First-principles data

| Compound | Symmetry | System | Method | Remark | Result |
|---|---|---|---|---|---|
| monoclinic SiGe3O8 | C2, No. 5 | In(Si), sublattice concentration 1/4 | GGA-PBEsol | - | substitution energy 7.31 eV |
| orthorhombic TaWSe4 | Pmmn, No. 59 | 2D slab, 2 monolayers | r²SCAN | - | density of states within about 0.2 eV of the Fermi level 0.484 states/eV per atom |
| fcc copper | - | (110) slab, 7.6 Å slab | LDA (VWN) | doubtful | density of states within about 0.2 eV of the Fermi level 0.385 states/eV per atom |
| orthorhombic Cd4SSeTe2 | Pmm2, No. 25 | - | Stillinger-Weber (force field) | - | bulk modulus 48 GPa |
| Mg2SSe | P4/mmm | - | HSE06@PBE | - | calculated band gap 3.12 eV |
| Cs2GeCl6 | - | (111) film, about 11 Å thick | GGA-PBE | - | ionization energy 6.53 eV |
| hexagonal lanthanum oxide | - | (11-20) slab, 9.8 Å slab | GGA-PBEsol | - | surface energy 1.10 J/m2 |
| hexagonal IrRhPt6 | P-6m2, No. 187 | O(i)⁰, vs. pure elements, 24 atoms/cell | r²SCAN | doubtful: the cells may differ in a second way, such as a distortion that only some of them made, so their differences needn't come from the stated change | defect formation energy 1.10 eV |